Simulation summary

| Crystal | Space group | System | Method | Remark | Result |
|---|---|---|---|---|---|
| Si(100)-(2×1):H with H–Si–Si–H dimers | - | S atom (in F4S, which has no bond to the surface; bonded to 4 F) of reacted SF6 (split into F4S (with no bond to the surface) and 2 × F (on Si)), 0.85 nm⁻² coverage | r2SCAN ΔSCF on r2SCAN+rVV10 geometries | not checked against measurements; other products may be lower | initial-state contribution to the S 2p3/2 core-level shift relative to S bonded to 6 F in gas-phase SF6 -3.45 eV |
| bare Pt(111) slab | - | dicarbonyl(methylcyclopentadienyl)(nitrosyl)molybdenum adsorbed, surface cell area 1.07 nm², p = 10 Pa | transition-state theory on r2SCAN+rVV10 | its electronic state is in doubt | log10 θeq of the intact molecule at 250 °C, neglecting reactions 0.0 |
| a 4-atom Ta cluster on α-cristobalite SiO2(101) with 4.9 single silanols per nm² | - | lowest form found, unreacted with the surface | r2SCAN+rVV10 | this method missed its lab check; rests on an intact structure that is metastable against reacting with the surface | energy per atom to break the cluster up completely into isolated adatoms on the surface 3.39 eV; excess energy per atom relative to the bulk metal 3.69 eV; binding energy per atom relative to free atoms (positive = bound) 4.61 eV; energy to split into supported clusters of 2 and 2 atoms 5.72 eV |
| the gas-phase dissociative ionization e⁻ + GeH2F2 → GeH2F⁺ + F + 2 e⁻ | - | - | PBE0-D3(BJ)//ωB97X-D3(BJ) | not checked against measurements | 0 K thermochemical limit for the reaction 13.65 eV |
| amorphous In-Ga-Zn oxide (In:Ga:Zn = 3:1:2) | - | In atom (bonded to 6 O at 2.12 to 2.42 Å), defect-free, quenched sample 6 | r2SCAN with semicore states | such values missed their lab check, which had only other elements; a learned potential made the glass | indium-115 quadrupolar coupling C_Q -115 MHz |
| amorphous TiO2 with 4.1 OH per nm², carrying the product of O-H* + Ru(EtCp)2 → O-Ru(EtCp)* + EtCpH | - | reaction Ru(EtCp)* + H2 → RuH(EtCp)* + H* (with that H on an atom that held the fragment), 1.46 nm² cell | rev-vdW-DF2//r2SCAN+rVV10 | not checked against measurements; includes a rearrangement of the surface; one patch of a glass that a learned potential made; the adsorbed molecule has a nearly broken bond | transition-state energy relative to the adsorbed state 0.60 eV |
| H2S adsorbed on fluorinated bixbyite Y2O3(111) with 9.3 F per nm² | - | intact molecule, surface coverage 0.52 nm^-2 | r2SCAN+rVV10 | one of several forms of this termination; at best metastable, as a reacted form is lower in r2SCAN+rVV10 | surface preparation energy (distortion to the adsorption geometry) 0.06 eV; adsorbate distortion energy 0.00 eV; interaction energy between the deformed adsorbate and the deformed surface -0.60 eV; nonlocal correlation contribution to the adsorption energy (dispersion) -0.13 eV; change in vibrational zero-point energy (ZPE) due to adsorption 0.07 eV; maximum harmonic frequency of the adsorbate 2696 cm^-1 |
| Co1 Si2 | No. 225 | unsupported (110) film with a thickness of 0.75 nm, made, slab of 4 atomic layers, ordered O adlayer (5 atoms/nm²) on the top surface, 300 K, transport along [1-10] | r2SCAN | not checked against measurements | width-normalized ballistic conductance at ΔEF = -0.2 eV 6.39 G₀/nm; width-normalized ballistic conductance at ΔEF = -0.1 eV 6.07 G₀/nm; width-normalized ballistic conductance at ΔEF = +0.1 eV 6.39 G₀/nm; width-normalized ballistic conductance at ΔEF = +0.2 eV 6.42 G₀/nm |
| Cl adsorbed on clean InP(110), coverage 16.3 nm⁻² | - | reaction Cl(g) → Cl(surface), 1.47 nm² surface cell | r2SCAN+rVV10 | this method missed its lab check on metals; a rebuilt layer, which a real surface needn't reach | average reaction energy from zero to this coverage -2.92 eV |
| the gas-phase reaction cyclo[CH2CH2CH2CH2CHCH] → chd + H2 | - | chd: 1,3-cyclohexadiene | ωB97M(2)//PBE0-D3(BJ) | the same calculation in ωB97M-V missed its lab check on main-group barriers | Eyring activation enthalpy at 298 K (single step) 261.7 kJ/mol |
| the second transition state in the aqueous cleavage of the Si-Cl bond of Si(SiH3)3-Cl (a cluster model of silicon after a halogen's etch) by water (helped by HF) | - | 3 further explicit waters, etchant at 1 mol/L, associative path; at this point: Si-Cl breaks and H transfer | B3LYP-D4/C-PCM | - | silicon–chlorine separation along the bond to the leaving group 2.789 Å; modulus of the imaginary frequency ωi 486 cm^-1 |
| Mo(CH3C(CH2)(CH3)N)((CH3)3CN) adsorbed on Mo(321) | - | - | rev-vdW-DF2 | this method missed its lab check | E_f (vs. Mo(s), CH4(g), NH3(g), H2(g)) 1.85 eV |
| polar orthorhombic (Pca21) ZrO2 with La on 12.5% of the cation sites and compensating vacancies on 3.12% of the O sites | - | film orientation (001), biaxial strain 0%, alloy model: one Zr28La4O62 SQS, domain state: single, tensor axes: 1 = long axis, 3 = P direction from the fluorite reference | r2SCAN | not checked against measurements; the polar phase is strongly distorted | e33 -0.36 C m⁻²; e31 -0.49 C m⁻²; e32 -0.78 C m⁻²; e15 0.08 C m⁻²; e24 0.75 C m⁻² |
| CH3CH(CH3)CH(CH3)CH3 adsorbed on Ru/Si-terminated CsCl-type RuSi(110) | - | - | optB88-vdW//rev-vdW-DF2 | the same calculation in rev-vdW-DF2 missed its lab check | Ead (negative = bound) -0.70 eV; formation energy ΔEf with respect to gaseous CH4 and H2 2.47 eV |
| OH-terminated α-Al2O3(0001) with 15.3 bridging OH nm⁻² | - | band of the rock of CH3 bonded to Si (mixed with the antisymmetric Si-C stretch of CH3 bonded to Si; the 3rd highest in wavenumber of 3 such; 2 modes per cell) at the reacting site after the step O-H* + SiMe3(NMe2) → O-SiMe3* + HNMe2, cell area 1.4 nm² | r2SCAN+rVV10 | the product may have lower forms | contribution of the assigned motion to the band 57 % |
| gas-phase ion-pair formation e⁻ + GaCpCl2 → GaCl2⁻ + Cp⁺ + e⁻ | - | - | r2SCAN-D4//ωB97X-D3(BJ) | not checked against measurements | 0 K thermochemical limit for the reaction 7.76 eV |
| reactant complex of the gas-phase reaction HN(CH3)2 + SiF(OSiH3)3 → HF + Si(OSiH3)3(N(CH3)2) | - | singlet; second reactant: a molecular model of a fluoride; surface modeled: silica | ωB97X-D3(BJ) | - | Si–N distance (bond formed in the reaction) 2.07 Å; Mayer bond index of the Si-N bond that the reaction creates 0.62 |
| SiH3(NiPr2) bound to hydroxylated monoclinic ZrO2(-111), areal density of bridging OH 4.5/nm² | - | intact molecule, surface coverage 0.75 nm^-2 | r2SCAN+rVV10 | a bond of the surface opens | min. d(H–Zr), adsorbate H to surface Zr 1.94 Å; min. d(Si–O), adsorbate Si to surface O 1.81 Å; largest Si-H bond length change upon adsorption 0.260 Å; largest Si-N bond length change upon adsorption 0.062 Å; largest change in C-C bond length on adsorption 0.011 Å |
| silicon-rich amorphous SiN:H containing 13 at.% hydrogen (modeled as Si52N56H16) | - | reaction Si-N + HF → Si-F + H-N of one molecule with one Si-N bond, at one 1.79 Å bond picked for a low product, with the attacked Si bonded to 3 N and 1 Si, and the leaving N to 3 Si at angles of 111° and 128° to the bond | r2SCAN on r2SCAN+rVV10 geometries | barely checked against measurements; the glass is a bond-switching model; probably about 0.2 eV too low, to judge by coupled cluster on molecules; the highest of 2 saddles | saddle-point energy (isolated molecule + pristine glass taken as zero) 0.29 eV; activation barrier ΔE‡ referenced to the molecule's most stable precursor state at the bond 0.40 eV |
| Ga5 Ta6 | No. 194 | DFT-r2SCAN optimised crystal structure | r2SCAN + Boltzmann transport with a constant mean free path | this method missed its lab check | apparent Hall density at T = 295 K based on the magnitude of the average RH 0.870 ×10²² cm⁻³; Hall mobility at 295 K normalized to a 1 nm mean free path 3.38 cm2/V·s |
| clean W(110) vs. a-Si3N4, σ(NH2) = 4.3 nm⁻², σ(NH) = 4.3 nm⁻² | - | initial uptake of methoxo(methyl)bis(methylcyclopentadienyl)hafnium with no inhibitor, precursor partial pressure 10 Pa | transition-state theory on r2SCAN+rVV10 (no better than guessing on published processes) | this method missed its lab check on sticking probabilities; first steps on ideal surfaces, not a film's selectivity; one patch of a glass that a learned potential made; the slab has a lower form; this approach missed its lab check on selectivity; uptake on W(110) may be too high | log10 of the ratio of the uptake rate on W(110) to that on Si3N4 at 150 °C 8.5; log10 of the ratio of the uptake rate on W(110) to that on Si3N4 at 250 °C 8.6; log10 of the ratio of the uptake rate on W(110) to that on Si3N4 at 350 °C 8.6 |
| HfO2/SiO2 on Si(001) (model 2) | - | Si dangling bond (backed by three Si) (charge +1; 1.1 Å into the Si from the Si/SiO2 interface at the channel's upper face; nearest its centre are Si at 0.0 Å, Si at 2.3 Å and Si at 2.3 Å) in a stack | PBEsol on HSE06 geometries | atoms' shifts narrowly missed their lab check; one small model of the interface | change in initial-state Si 2p binding energy caused by the defect at one atom 0.0 Å from its centre 1.01 eV; initial-state ΔBE(Si 2p) due to the defect (avg. of 2 atoms, lower ΔBE of 2 site types 2.3 Å from defect center) 0.33 eV; initial-state ΔBE(Si 2p) due to the defect (single atom, higher ΔBE of 2 site types 2.3 Å from defect center) 0.46 eV; change in initial-state Si 2p binding energy caused by the defect at one atom 3.0 Å from its centre 0.42 eV; change in initial-state O 1s binding energy caused by the defect at one atom 3.0 Å from its centre 0.34 eV; change in initial-state Si 2p binding energy caused by the defect at one atom 3.1 Å from its centre 0.27 eV |
| amorphous Ta2O5 with 4.7×10¹⁴ OH/cm² | - | bis(ethylcyclopentadienyl)ruthenium adsorbed on a full inhibitor layer of butanethiol (bound by BuSH + OH* → C4H9S* + H2O; 3.1 per nm²), less one molecule per cell,, surface cell area 1.27 nm², p = 10 Pa | transition-state theory on r2SCAN+rVV10 | not checked against measurements; one patch of a glass that a learned potential made; the slab has a lower form; with estimated vibrations | log10 θeq of the intact molecule at 250 °C, neglecting reactions -2.0 |
| CH2CH2I* → CH2ICH* + H* on Ru(0001) | - | - | harmonic transition-state theory on r2SCAN+rVV10//rev-vdW-DF2 | the same calculation in rev-vdW-DF2 missed its lab check on barriers; only an estimate, as no saddle converged; a reactant or product has no intact minimum | log10 of the backward rate constant in site⁻¹ s⁻¹ at 300 °C and unit coverages 9.1 |
| ionizing collision of an electron with a free SnH3F molecule producing SnH3 + F⁺ + 2e | - | - | r2SCAN-D4//ωB97X-D3(BJ) | not checked against measurements | 0 K thermochemical limit for the reaction 22.49 eV |
| gas-phase dissociative ionization e⁻ + Si(vinyl)Cl2 → Si(vinyl)Cl⁺ + Cl + 2 e⁻ | - | - | ωB97M-V//ωB97X-D3(BJ) | not checked against measurements | 0 K thermochemical limit for the reaction 11.66 eV |
| Ti2GeC MAX phase | No. 194 | DFT-r2SCAN optimised crystal structure | r2SCAN with spin–orbit coupling + Boltzmann transport with a constant mean free path | the same calculation in r2SCAN missed its lab check | apparent Hall density at T = 295 K based on the magnitude of the average RH 3.60 ×10²² cm⁻³; Hall mobility at 295 K normalized to a 1 nm mean free path 1.36 cm2/V·s |
| isolated Bi atom on a suspended pristine InSe monolayer | - | - | r2SCAN+rVV10 | not checked against measurements; assumes that the spin changes freely | through-sheet diffusion barrier from where the atom lands 1.69 eV |
| CHCHCHCO on Rh(211) | - | - | rev-vdW-DF2 | - | q_Bader(ads) -0.56 e; change in work function due to adsorption of one adsorbate per 1.07 nm² -0.39 eV; maximum harmonic vibrational wavenumber of the adsorbate 3009 cm^-1 |
| H atom loss from gaseous HCOOH to form O2CH | - | parent molecule: formic acid | B2GP-PLYP-D3(BJ)//ωB97X-D3(BJ) | not checked against measurements | BDE at 0 K 4.78 eV |
| amorphous HfO2 with 6.7×10¹⁴ OH/cm² | - | acetic acid adsorbed, surface cell area 1.19 nm², p = 10 Pa | transition-state theory on r2SCAN+rVV10 | not checked against measurements; one patch of a glass that a learned potential made | log10 θeq of the intact molecule at 250 °C, neglecting reactions -1.0 |
| a free-standing (110) film of 6 cation layers cut from tetragonal (P42/nmc) Hf0.5Zr0.5O2 | - | indexed on a 3.6 × 3.6 × 5.2 Å cell, Hf and Zr in alternate planes, with 1 NH3 taken up on each face per 26 Å² cell | one-shot HSE06 on r2SCAN+rVV10 orbitals and geometries | not checked against measurements; it may have no barrier to the lower form; only metastable | γ_surf (mean of both faces, relative to the crystal and free NH3 at 0 K) 1.2 J m⁻²; E − E_ref (ref.: bulk monoclinic P21/c with isolated NH3 at 0 K) 448.1 meV per cation; ΔE_ads per NH3 vs. the bare slab (exothermic if negative) -1.034 eV |